Simulation summary

According to DFT-PBEsol, Ta2Re5 [C2/m] has a density of states within about 0.4 eV of the Fermi level of 0.706 states/eV per atom.
At the HSE06+D3(BJ) level, NbMoSe4 [C2/m] shows a density of states within about 0.4 eV of the Fermi level of 0.377 states/eV per atom.
At the mBEEF level, SrInAlGe2 [P3m1] shows a density of states within about 0.4 eV of the Fermi level of 0.102 states/eV per atom.
At the HSEsol level, a Pd substitutional on Ir (site 1 of 3) in Sr2MgIr4Sb3 [C222] (1-in-12 replacement) shows a density of states within about 0.4 eV of the Fermi level of 0.405 states/eV per atom.
According to DFT-HSE06, NiZn13 [C2/m] has a density of states within about 0.4 eV of the Fermi level of 0.186 states/eV per atom.
According to r2SCAN+rVV10, a Ru substitutional on Co in Mo2Ir3Co3 [P-6m2] (1-in-9 replacement) has a density of states within about 0.4 eV of the Fermi level of 0.599 states/eV per atom, a spin polarisation near the Fermi level of -7.36 %, a net spin moment of the cell of 9.69 μB and a largest spin moment on one atom of 1.540 μB.
At the DFT-PBEsol level, NiRu7 [P-6m2] shows a density of states within about 0.4 eV of the Fermi level of 1.039 states/eV per atom and an energy of mixing from Ru and Ni in the P63/mmc structure of 61.85 meV/atom.
According to DFT-HSE06, YRuGa3 [Pm-3m] has a density of states within about 0.4 eV of the Fermi level of 0.330 states/eV per atom.
At the DFT-PBEsol level, Ta8Rh [I4/mmm] shows a density of states within about 0.4 eV of the Fermi level of 0.896 states/eV per atom.
At the DFT-PBEsol level, NbPd6Zn [P4/mmm] shows a density of states within about 0.4 eV of the Fermi level of 0.520 states/eV per atom.
According to HSEsol, neutral Zr on the Al site in ZrCr2Al4 [I4/mmm] (supercell size: 28 atoms) has a density of states within about 0.4 eV of the Fermi level of 0.432 states/eV per atom.
According to DFT-r2SCAN, platinum sesquisulfide [C2/m] has a density of states within about 0.4 eV of the Fermi level of 0.223 states/eV per atom.
At the DFT-HSE06 level, a Mn substitutional on W in TaWMo3N5 [P3m1] (1-in-4 replacement) shows a density of states within about 0.4 eV of the Fermi level of 0.360 states/eV per atom, a spin polarisation near the Fermi level of -0.86 % and a largest spin moment on one atom of 3.970 μB.
According to DFT-PBEsol, LaAg8Te6 [R-3] has a density of states within about 0.4 eV of the Fermi level of 0.366 states/eV per atom, a shear modulus (Hill average) of 12.24 GPa, a Young's modulus (Hill average) of 32.72 GPa, an elastic constant C11 of 56.39 GPa, an elastic constant C12 of 33.21 GPa and an elastic constant C13 of 17.93 GPa.
According to DFT-r2SCAN, a Bi substitutional on Sn in Y3RhPd2Sn3 [P31m] (1-in-9 replacement) has a density of states within about 0.4 eV of the Fermi level of 0.442 states/eV per atom.
According to r2SCAN+SOC, ZrPd14Sn [P4/mmm] has a density of states within about 0.4 eV of the Fermi level of 0.911 states/eV per atom.
According to DFT-HSE06, a Ga substitutional on Ni (next to 3 Co, 3 Cu and 6 Ni) in CoNiCu2 [P3m1] (12.5% Ga doping) (remark: doubtful: the cell isn't fully relaxed) has a density of states within about 0.4 eV of the Fermi level of 0.274 states/eV per atom, a spin polarisation near the Fermi level of -11.92 %, a net spin moment of the cell of 21.18 μB and a largest spin moment on one atom of 2.171 μB.
At the r2SCAN+D4 level, Ca2Zn3Al [P6_3/mmc] shows a density of states within about 0.4 eV of the Fermi level of 0.350 states/eV per atom.
According to DFT-PBEsol, neutral Rh on the Sc site (next to 4 Al, 4 Rh and 6 Sc) in Sc3Rh2Al [P4/mmm] (supercell size: 24 atoms) has a density of states within about 0.4 eV of the Fermi level of 0.560 states/eV per atom.
At the DFT-r2SCAN level, ZnCr2Te4 [Fd-3m] shows a density of states within about 0.4 eV of the Fermi level of 0.140 states/eV per atom, a spin polarisation near the Fermi level of 76.31 % and a largest spin moment on one atom of 3.259 μB.
According to r2SCAN+D3(BJ)-ATM, Li substituting for Zn in TiAu3Zn2 [P4/mmm] (1 in 8) has a density of states within about 0.4 eV of the Fermi level of 0.428 states/eV per atom, a spin polarisation near the Fermi level of 16.05 %, a net spin moment of the cell of 4.178 μB and a largest spin moment on one atom of 0.907 μB.
At the DFT-r2SCAN level, In substituting for Zn (next to 8 Ca) in Ca6AuZn5 [C2/m] (1 in 15) shows a density of states within about 0.4 eV of the Fermi level of 0.595 states/eV per atom.
According to DFT-r2SCAN, Zr6VSb2 [P-62m] has a density of states within about 0.4 eV of the Fermi level of 0.809 states/eV per atom, a shear modulus (Hill average) of 39.30 GPa, a Young's modulus (Hill average) of 105.5 GPa, an elastic constant C11 of 159.3 GPa, an elastic constant C12 of 119.5 GPa and an elastic constant C13 of 78.80 GPa.
According to DFT (LDA), AgNiTe2 [R-3m] has a density of states within about 0.4 eV of the Fermi level of 0.571 states/eV per atom.